Computed values

With PET-OMat-S (machine-learned potential), we obtain for HfZrO4 [C2/m] a volume per atom of 14 Å³/atom.
Calculations on ScMgGe2 [P4/mmm] with MS-B86bl (remark: doubtful) yield a mean magnitude of the group velocity on the Fermi surface of 7.053 10⁵ m/s.